First-principles data

According to DFT (PBE), chlorine incorporated on the selenium sublattice (next to 1 Mg and 3 Zn) in magnesium zinc selenide MgZnSe₂ (P3m1, trigonal) (1 in 18) (remark: doubtful) has a ΔE_sub of 0.82 eV.
At the r2SCAN meta-GGA level, tin incorporated on the aluminum sublattice in aluminum indium gallium oxide AlInGa₂O₆ (R3, rhombohedral) (1 in 4) shows a ΔE_sub of 5.72 eV.
According to DFT (PBEsol), cadmium incorporated on the magnesium sublattice in intermetallic Mg₂Sc (P6₃/mmc, hexagonal) (1 in 16) has a ΔE_sub of -0.35 eV.
According to r2SCAN+rVV10, tin incorporated on the antimony sublattice in Bi₄Sb₂Te₉ (P-1, triclinic) (1 in 4) has a ΔE_sub of -0.11 eV.
At the DFT (PBE) level, Zn substituting for Ni in Fe3CoNi2 (Pmmm) (1 in 12) shows a ΔE_sub of 0.13 eV.
According to SevenNet-l3i5 (machine-learned potential), antimony incorporated on the germanium sublattice in SnSiGe₂ (I-42d, tetragonal) (1 in 16) has a ΔE_sub of 0.42 eV.
At the PET-MAD-S 1.6 (machine-learned potential) level, lead incorporated on the titanium sublattice in zirconium titanium nitride ZrTiN₂ (R-3m, rhombohedral) (1 in 7) shows a ΔE_sub of 7.35 eV.
According to PET-OMAD-S (machine-learned potential), indium incorporated on the tin sublattice in SnSiO₄ (Cmmm, orthorhombic) (1 in 4) has a ΔE_sub of 2.01 eV.